Computed values

When Y3InN in Pm-3m is calculated with r²SCAN+SOC (remark: doubtful), the N(E) within ~0.2 eV of EF is 0.397 states/eV per atom.

We ran GGA-PBEsol on W3MoO12 in Pmm2 (+1% biaxial strain in (010), no Poisson relaxation) (remark: doubtful) and found that its hole effective mass (harmonic mean over directions) is 1.662 m₀.

When copper cadmium germanium sulfide in Pmn21 (under an applied pressure of 12 GPa) is calculated with r2SCAN meta-GGA, the optical absorption threshold at 10 per micron is 2.661 eV, the reflectivity at 589 nm is 26.09 %, the real part of the complex refractive index at 589 nm is 3.079, the Im(ñ) at 589 nm is 0.160, the real part of the complex refractive index at 193 nm is 2.521 and the Im(ñ) at 193 nm is 1.657.

We ran r2SCAN meta-GGA on In7GaSb5As3 in P3m1 (under an applied pressure of 2 GPa) and found that its lattice parameter a is 4.415 Å, its length of lattice vector c is 29.19 Å, its density ρ is 5.753 g cm⁻³, its average nearest-neighbor distance is 2.681 Å, its distance from gallium to the closest atom in its first coordination shell is 2.629 Å and its d_max from Ga to its first coordination shell is 2.644 Å.

We ran GGA-PBEsol on Hf5IrIn4 in P4/mmm and found that its N(E) within ~0.2 eV of EF is 0.682 states/eV per atom.

We ran SevenNet-l3i5 (machine-learned potential) on Hf5In2Sn in I4/mmm and found that its lowest zone-centre optic mode frequency (negative when imaginary) is 64.22 cm-1.

We ran BEEF-vdW on Ba2RhPdSn4 in Amm2 (under an applied pressure of 6 GPa) and found that its N(E) within ~0.2 eV of EF is 0.441 states/eV per atom.

When LaTi2B2 in I4/mmm is calculated with DFT-LDA, the N(E) within ~0.2 eV of EF is 0.797 states/eV per atom.

We ran vdW-DF2 on IrPt in Pm-3m and found that its calculated band gap Eg is 0.0 eV.

When TiAl7 in Fm-3m is calculated with EAM (force field), the polycrystalline longitudinal sound velocity is 7.367 km s⁻¹, the polycrystalline transverse sound velocity is 3.859 km s⁻¹ and the Debye temperature from elastic constants is 504.6 K.

We ran r²SCAN+D3(BJ) on Sn3TiS4Se4 in P2/m and found that its atomic volume is 24 Å^3/atom.

When Ga2Al3P5 in Cm (under uniaxial strain of -1.5% in the [100] direction) is calculated with HSE06 hybrid DFT, the optical absorption threshold at 10 per micron is 3.874 eV, the reflectivity at 589 nm is 24.93 %, the real part of the complex refractive index at 589 nm is 2.994, the Im(ñ) at 589 nm is 0.000, the real part of the complex refractive index at 193 nm is 2.253 and the Im(ñ) at 193 nm is 3.087.

We ran r2SCAN meta-GGA on TiSn3S6Se2 in C2 (at 1 GPa) and found that its atomic volume is 23 Å^3/atom.

We ran GGA-PBEsol on double perovskite La2CoPtO6 (ferromagnetic configuration) and found that its atomic volume is 12 Å^3/atom.

We ran r²SCAN+D3(BJ) on nickel disulfide in P63mc (under uniaxial strain of -3.6% in the [11-20] direction) and found that its average transverse strain is 1.228 %.

When Ge3ZnS4 in R-3m is calculated with HSE06 hybrid DFT, the ΔHf is -0.2 eV per atom.

When Co2VGeSi2 in P4/mmm is calculated with DFT-LDA, the net magnetic moment μ is 0.0 μB/atom.

When AgMgInTe3 in Cm is calculated with r2SCAN meta-GGA, the atomic volume is 34 Å^3/atom.

We ran DFT-LDA on YPd5Se in P4/mmm (remark: doubtful) and found that its real part of the complex refractive index at 589 nm is 2.928 and its Im(ñ) at 589 nm is 3.028.

When NbSe2 in P63mc (-1% uniaxial strain along [11-20]) is calculated with rev-vdW-DF2, the N(E) within ~0.4 eV of EF is 0.740 states/eV per atom, the E_strain is 0.910 meV atom⁻¹ and the σ (uniaxial, tension positive) is -1.299 GPa.

We ran PET-OMat-S (machine-learned potential) on Ni2AgS4 in P2/m (-0.8% biaxial strain in the (001) plane) and found that its atomic volume is 17 Å^3/atom.

We ran HSE06 hybrid DFT on Ca3Nb2O8 in R-3m and found that its electron band mass is 0.46 m₀.

We ran SevenNet-0 (machine-learned potential) on PdNiCuSb in Pmmm and found that its bulk modulus K is 134 GPa.

We ran PET-OMat-S (machine-learned potential) on Rb3NaAg2Bi2 in Pm (remark: without LO-TO splitting) and found that its highest-frequency Γ mode without LO–TO splitting is 155 cm-1.